Calculated properties

Ga_Hf–Mg_Hf in ZrHfO4 (Pc) (alloy in an ordered configuration) was studied in DFT-HSE06 (remark: some electrons of Ga_Hf–Mg_Hf(-5) may be the host's own; Ga_Hf–Mg_Hf(-5) may not be converged; the host may rearrange around Ga_Hf–Mg_Hf(-5)), where its (3−/5−) thermodynamic transition level above the valence band edge equals 5.52 eV and its (3−/5−) thermodynamic transition level below the conduction band edge equals 0.07 eV.
F_Se in Cd2Mg2TeSe3 (C2) (direct coordinates 0.25 0.24 0.26, Wyckoff symbol 4c) was studied in DFT-HSE06, where its (+/−) thermodynamic transition level above the valence band edge equals 1.96 eV and its (+/−) thermodynamic transition level below the conduction band edge equals 0.42 eV.
Within DFT-HSE06, Cl_O in bodieite (Bi2SO10Te2) (8f (0.2, 0.27, 0.62)) (remark: further charges may be stable) is found to have a (+/0) thermodynamic transition level above the valence band edge of 3.14 eV, a (+/0) thermodynamic transition level below the conduction band edge of 1.80 eV, a (0/−) thermodynamic transition level above the valence band edge of 3.38 eV and a (0/−) thermodynamic transition level below the conduction band edge of 1.56 eV.
Within DFT-HSE06, O vacancy in Sr2RhTaO6 (I4/m) (site 8h at 0.22 0.29 0) (remark: further charges may be stable) is found to have a (2+/+) thermodynamic transition level above the valence band edge of 0.56 eV, a (2+/+) thermodynamic transition level below the conduction band edge of 2.46 eV, a (+/0) thermodynamic transition level above the valence band edge of 1.48 eV and a (+/0) thermodynamic transition level below the conduction band edge of 1.54 eV.
Pb_i in Ti2PbO6 (C2/m) was studied in DFT-HSE06 (remark: further charges may be stable), where its (4+/3+) thermodynamic transition level above the valence band edge equals 2.07 eV, its (4+/3+) thermodynamic transition level below the conduction band edge equals 0.15 eV, its (3+/2+) thermodynamic transition level above the valence band edge equals 2.14 eV, its (3+/2+) thermodynamic transition level below the conduction band edge equals 0.09 eV, its (2+/+) thermodynamic transition level above the valence band edge equals 2.19 eV and its (2+/+) thermodynamic transition level below the conduction band edge equals 0.04 eV.
Si on Al's site next to interstitial H in alpha-Al2O3 (R-3c) was studied in DFT-HSE06, where its (2+/0) thermodynamic transition level above the valence band edge equals 5.03 eV, its (2+/0) thermodynamic transition level below the conduction band edge equals 3.07 eV, its (0/−) thermodynamic transition level above the valence band edge equals 6.45 eV and its (0/−) thermodynamic transition level below the conduction band edge equals 1.65 eV.
Within r²SCAN with HSE06 band edges, Hf_i in Hf2CN4 (P-3m1) is found to have a (4+/2+) thermodynamic transition level above the valence band edge of 1.41 eV, a (4+/2+) thermodynamic transition level below the conduction band edge of 2.13 eV, a (2+/0) thermodynamic transition level above the valence band edge of 1.92 eV, a (2+/0) thermodynamic transition level below the conduction band edge of 1.63 eV, a (0/−) thermodynamic transition level above the valence band edge of 2.78 eV and a (0/−) thermodynamic transition level below the conduction band edge of 0.76 eV.
Within PBE0, Ag_Zn–S_O in ZnO is found to have a (3+/0) thermodynamic transition level above the valence band edge of 1.10 eV and a (0/−) thermodynamic transition level above the valence band edge of 1.94 eV.
Within r²SCAN with HSE06 band edges, Dy on Sr's site in Ba2SrO3 (Immm) (remark: further charges may be stable; 4f levels left out) is found to have a (+/0) thermodynamic transition level above the valence band edge of 3.54 eV and a (+/0) thermodynamic transition level below the conduction band edge of 0.00 eV.
Within DFT-HSE06, interstitial H in SnB4O7 (Pmn21) is found to have a (+/−) thermodynamic transition level above the valence band edge of 3.30 eV and a (+/−) thermodynamic transition level below the conduction band edge of 1.50 eV.
Within DD-RSH-CAM, Si_S in tetragonal SiS2 (remark: further charges may be stable) is found to have a (0/−) thermodynamic transition level above the valence band edge of 3.06 eV, a (0/−) thermodynamic transition level below the conduction band edge of 1.84 eV, a (−/2−) thermodynamic transition level above the valence band edge of 4.55 eV and a (−/2−) thermodynamic transition level below the conduction band edge of 0.36 eV.
Within DD-RSH-CAM, Mg_Tb in Tb3ONSe2 (C2/m) (Wyckoff 4i, at 0.19 0 0.68 in direct coordinates) (remark: further charges may be stable; 4f levels left out) is found to have a (0/−) thermodynamic transition level above the valence band edge of 0.75 eV and a (0/−) thermodynamic transition level below the conduction band edge of 2.54 eV.